Within DFT (PBE), Ti2CuAl (No. 47) is found to have a volume of 15.3 Å^3/atom.
The (100) surface of CaNi2As2 (No. 139) (4.1 Å thick film) was studied in DFT (PBE), where its electronic density of states near the Fermi level (within about 0.2 eV) equals 0.551 states/eV per atom.
Within LAK, TiTa2NbC4 (No. 65) is found to have an electronic density of states near the Fermi level (within about 0.4 eV) of 0.301 states/eV per atom.
Sc3NTe3 (No. 189) was studied in DFT (PBEsol), where its cell parameter a equals 7.078 Å and its lattice constant c equals 3.808 Å.
An isolated sheet of MoWSe4 (No. 12) (N = 2 layers) was studied in DFT (PBE), where its E_vac − E_VBM equals 5.00 eV.
Ta2NbC3 (No. 164) was studied in SevenNet-0 (machine-learned potential), where its volume equals 11.3 Å^3/atom.
A Zr atom occupying a Ti lattice site in CuTi2S4 (No. 141) (1 in every 8 substituted) was studied in DFT (PBEsol), where its cell parameter a equals 7.020 Å, its lattice constant c equals 9.935 Å, its average distance from the dopant site to its 6 nearest neighbors equals 2.535 Å and its change in average atomic volume equals 1.687 %.
Within DFT (PBE), a Bi atom occupying a Sn lattice site (site 2 of 2) in PdAuSn8 (No. 5) (1 in every 24 substituted) (remark: doubtful: it includes the strain energy of another functional's geometry) is found to have a ΔE_sub of 0.20 eV.
A (100) film of MgSiO3 (about 12 Å thick (on the ordered crystal's own axes)) was studied in vdW-DF-C09, where its theoretical bandgap energy equals 4.53 eV.
The (100) surface of NbWO4 (I-4m2) (8.0 Å film) was studied in DFT (PBE), where its electronic density of states near the Fermi level (within about 0.2 eV) equals 0.255 states/eV per atom.
NbW3S8 (No. 6) was studied in PET-OMAD-S (machine-learned potential) (remark: doubtful: it includes the strain energy of another functional's geometry), where its ΔHf equals -0.77 eV/atom.
The (010) surface of PtPdSi2 (Pmc21) (18.3 Å film) was studied in PET-OMAD-S (machine-learned potential), where its specific surface energy equals 2.12 J m⁻².